| compound | space group | theory | result |
|---|---|---|---|
| KReBr6 | C2/c | r²SCAN | mean spins with what they induce (Re) 1.99 μB |
| BaLaCuCoO5 | P4mm | r²SCAN | mean spins with what they induce (Cu) 0.65 μB; mean spins with what they induce (Co) 3.58 μB |
| MnGa2Cl8 | C2/m | r2SCAN+U+rVV10 | mean spins with what they induce (Mn) 5 μB |
| Ca2AgF6 | P4_2/mnm | r²SCAN | mean spins with what they induce (Ag) 1 μB |
| Sr2NiRhO6 | Fm-3m | r2SCAN+U | mean spins with what they induce (Ni) 2 μB; mean spins with what they induce (Rh) 3 μB |
| TlGdSe2 | R-3m | r2SCAN+rVV10 | mean spins with what they induce (Gd) 7 μB |
| CoZrSbO6 | P42nm | r2SCAN+U | mean spins with what they induce (Co) 4 μB |
| Sr3Cu2O4Cl2 | I4/mmm | r²SCAN | mean spins with what they induce (Cu) 0.59 μB |
| YMnInTe3 | Cmcm | r²SCAN | mean spins with what they induce (Mn) 4.87 μB |
| Ba2MnBr6 | P2_1/c | r2SCAN+U+rVV10 | mean spins with what they induce (Mn) 5 μB |
| AgFeF4 | Cmcm | r2SCAN+U | mean spins with what they induce (Fe) 5 μB |
| PbFCl-type EuBrF | P4/nmm | r2SCAN+U | mean spins with what they induce (Eu) 6.99 μB |
| Rb3FeS3 | Cmce | r²SCAN | mean spins with what they induce (Fe) 4.72 μB |
| GdYAg2Se4 | Cmm2 | r²SCAN | mean spins with what they induce (Gd) 7 μB |
| Ag2PdCr2S6 | C2/m | r²SCAN | mean spins with what they induce (Cr) 2.92 μB |
| Sr2BiFeO6 | Fm-3m | r²SCAN | mean spins with what they induce (Fe) 4.74 μB |